First-principles data

SiGeO4 (C2221) | revPBE (remark: doubtful: it includes the strain energy of another functional's geometry) | mixing enthalpy with respect to P41212 SiO2 and P41212 GeO2: 12.86 meV per atom